With LAK on r2SCAN geometries, we obtain for an O atom (bonded to 1 In, 2 Ga and 1 Zn at 1.84 to 2.43 Å) in non-crystalline InGaZnO4 formed by cooling at 3 kelvin per picosecond (non-defective cell, melt-quench realization 4) (remark: such values missed their lab check; a learned potential made the glass) a ¹⁷O quadrupolar coupling constant C_Q of 3.33 MHz.